r2SCAN+U predicts that NaCu2UCl8 [P-1] has a first-neighbor distance r(Cu–Cl) of 2.24 angstrom, a first-neighbor distance r(U–Cl) of 2.58 angstrom and a first-neighbor distance r(Na–Cl) of 2.78 angstrom.
DFT-r2SCAN gives CaRhIO₆ [P3̄1c] a first-neighbor distance r(I–O) of 1.91 angstrom, a first-neighbor distance r(Rh–O) of 2.02 angstrom and a first-neighbor distance r(Ca–O) of 2.37 angstrom.